G0W0 from r²SCAN (with r²SCAN's spin-orbit coupling added) predicts that Zn<sub>4</sub>Si<sub>2</sub>O<sub>7</sub>(OH)<sub>2</sub>·H<sub>2</sub>O (space group Imm2) has a computed direct QP gap (G₀W₀+SOC) of 6.79 eV and a computed offset of the smallest direct gap above the band gap in G0W0 with SOC of 0.26 eV.
G0W0 from r²SCAN (with r²SCAN's spin-orbit coupling added) predicts that orthorhombic perovskite SrSnO<sub>3</sub> (space group Pnma) has a computed direct QP gap (G₀W₀+SOC) of 4.27 eV and a computed offset of the smallest direct gap above the band gap in G0W0 with SOC of 0.06 eV.